Calculated properties

We ran PET-MAD-S 1.6 (machine-learned potential) on the (11$\bar{2}$0) MoNbN$_2$ surface in P6$_3$/mmc, hexagonal (d$_{slab}$ = 5.8 Å) and found that its surface energy is 2.6 J/m2.

We ran EAM (force field) on the (100) AuCo$_2$Zr$_2$ surface in P4/mbm, tetragonal (d$_{slab}$ = 10.4 Å) and found that its surface energy is 1.7 J/m2.

We ran DFT-r2SCAN on the (100) TaMg$_2$N$_3$ surface in Cmc2$_1$, orthorhombic (d$_{slab}$ = 5.1 Å) and found that its surface energy is 1.4 J/m2.

When the (110) NiTa$_8$ surface in I4/mmm, tetragonal (d$_{slab}$ = 13.5 Å) is calculated with DFT-r2SCAN, the surface energy is 2.8 J/m2.

We ran DFT-HSE06 on the (001) Y$_2$Sb surface in P4/nmm, tetragonal (d$_{slab}$ = 8.4 Å) (remark: doubtful: it includes the strain energy of another functional's geometry) and found that its surface energy is 0.9 J/m2.

We ran SevenNet-0 (machine-learned potential) on the (010) RbSb surface in P2$_1$/c, monoclinic (d$_{slab}$ = 10.7 Å) and found that its surface energy is 0.2 J/m2.

We ran PET-MAD-S 1.6 (machine-learned potential) on the (10-10) surface of Ca2Cu3Ge in P63/mmc (9.2 Å film) and found that its surface energy is 0.9 J/m2.

We ran DFT-r2SCAN on the (110) RuNaRb$_2$F$_6$ surface in Fm$\bar{3}$m, cubic (d$_{slab}$ = 6.0 Å) (remark: doubtful: the reference from which the result counts may be unsound) and found that its surface energy is 0.4 J/m2.

We ran DFT-PBEsol on the (010) BiCuSrS$_3$ surface in P2$_1$/m, monoclinic (d$_{slab}$ = 7.9 Å) and found that its surface energy is 0.6 J/m2.

When the (100) Al$_3$Cu$_7$ surface in C2/m, monoclinic (d$_{slab}$ = 19.2 Å) is calculated with EAM (force field), the surface energy is 1.4 J/m2.

When the (001) RhLaGe$_2$ surface in Cmcm, orthorhombic (d$_{slab}$ = 4.3 Å) is calculated with vdW-DF2 (remark: doubtful: it includes the strain energy of another functional's geometry), the surface energy is 0.7 J/m2.

We ran EAM (force field) on the (100) Co$_5$Fe$_2$Ti surface in I4/mmm, tetragonal (d$_{slab}$ = 3.9 Å) and found that its surface energy is 1.9 J/m2.

We ran DFT-HSE06 on the (11-20) surface of Nb2BAs in P63/mmc (6.7 Å film) (remark: doubtful: it includes the strain energy of another functional's geometry) and found that its surface energy is 2.9 J/m2.

When the (100) TaTi$_3$ surface in Imm2, orthorhombic (d$_{slab}$ = 4.2 Å) is calculated with PET-OMAD-S (machine-learned potential), the surface energy is 2.0 J/m2.

When the (11-20) surface of KBaSb in P63/mmc (8.9 Å film) is calculated with DFT-HSE06 (remark: doubtful: it includes the strain energy of another functional's geometry), the surface energy is 0.4 J/m2.

We ran DFT-r2SCAN on the (001) NiMgO$_3$ surface in Pnma, orthorhombic (d$_{slab}$ = 9.7 Å) and found that its surface energy is 1.7 J/m2.

We ran MACE-MPA-0 (machine-learned potential) on the (100) NiTa$_2$Ge surface in P2$_1$/m, monoclinic (d$_{slab}$ = 9.6 Å) and found that its surface energy is 2.4 J/m2.

When the (100) Al$_2$GaIn$_3$N$_6$ surface in C2, monoclinic (d$_{slab}$ = 14.9 Å) is calculated with DFT-PBEsol, the surface energy is 1.8 J/m2.

When the (100) MoHfN$_2$ surface in Pnma, orthorhombic (d$_{slab}$ = 10.9 Å) is calculated with DFT-PBEsol, the surface energy is 3.3 J/m2.

We ran DFT-PBEsol on the (010) WTaSi surface in Ima2, orthorhombic (d$_{slab}$ = 9.0 Å) and found that its surface energy is 3.3 J/m2.

We ran MACE-MPA-0 (machine-learned potential) on the (010) surface of Pt5Pd4 in Immm (4.1 Å film) and found that its surface energy is 1.9 J/m2.

When the (100) surface of CaPdAuAg in I-4m2 (8.3 Å film) is calculated with optB88-vdW (remark: doubtful: it includes the strain energy of another functional's geometry), the surface energy is 1.1 J/m2.

When the (110) GaAu$_2$Mn surface in Fm$\bar{3}$m, cubic (d$_{slab}$ = 4.5 Å) is calculated with PET-OMat-S (machine-learned potential), the surface energy is 0.7 J/m2.

When the (100) CuUSb$_2$ surface in P4/nmm, tetragonal (d$_{slab}$ = 4.3 Å) is calculated with rMS-RPBEl (remark: doubtful: it includes the strain energy of another functional's geometry), the surface energy is 0.8 J/m2.